Calculated properties

According to mBEEF, Pd4CuIn5 (P3m1) (-1% biaxial strain in the (0001) plane) has a DOS within ~0.2 eV of E_F of 0.414 states/eV per atom.
At the HSE06 hybrid DFT level, Ir2VTiY (I-4m2) (on the lattice of YTiNbIr2) shows a DOS within ~0.2 eV of E_F of 0.505 states/eV per atom.
At the r2SCAN meta-GGA level, ordered Ta0.5Nb1.5NiSi2 (Cm) shows a DOS within ~0.2 eV of E_F of 0.240 states/eV per atom.
At the AM05 level, body-centered cubic Ge (Im-3m) shows a DOS within ~0.2 eV of E_F of 0.494 states/eV per atom and an average Fermi velocity of 15.78 10⁵ m/s.
At the DFT (PBEsol) level, Ni4Y2MgGe3 (P-4m2) shows a DOS within ~0.2 eV of E_F of 0.641 states/eV per atom.
At the r²SCAN-L level, Al2WTi3 (P4/mmm) shows a DOS within ~0.2 eV of E_F of 0.645 states/eV per atom.
At the DFT (PBEsol) level, ScMnAu2 (P4/mmm) (remark: not the ground state) shows a DOS within ~0.2 eV of E_F of 0.869 states/eV per atom, an average Fermi velocity of 4.117 10⁵ m/s, a spin polarization ratio near the Fermi energy of -30.86 %, a largest local spin magnetic moment μ_spin of 3.712 μ_B and an orbital contribution to the magnetic moment of the most magnetic element of 0.005 μ_B.
At the HSE06 hybrid DFT level, AlZr2La (Cmcm) shows a DOS within ~0.2 eV of E_F of 0.970 states/eV per atom.